When Co substituting for Sn (Co_{Sn}) in Ruddlesden-Popper barium orthostannate (1 out of 5) is calculated with r²SCAN (remark: doubtful), the net spin moment of the cell is 5 μB and the largest spin moment on one atom is 3.230 μB. When the neutral Y vacancy (V_{Y}) (site 2 of 2) in Y2ScInN4 (Pmm2) (32-atom simulation cell) is calculated with HSE06 (remark: doubtful), the net spin moment of the cell is 0.250 μB and the largest spin moment on one atom is 0.410 μB. When Li6Nb2PO6 (P1) (intermediate pair) is calculated with r²SCAN (remark: doubtful: the moment doesn't fit the electron count, so bands are partly filled on this k-mesh), the net spin moment of the cell is 0.667 μB and the largest spin moment on one atom is 0.170 μB. When the neutral Zn vacancy (V_{Zn}) in BaCaZnTe3 (Cmcm) (36-atom simulation cell) is calculated with r²SCAN (remark: doubtful: the moment doesn't fit the electron count, so bands are partly filled on this k-mesh), the net spin moment of the cell is 1.354 μB and the largest spin moment on one atom is 0.380 μB.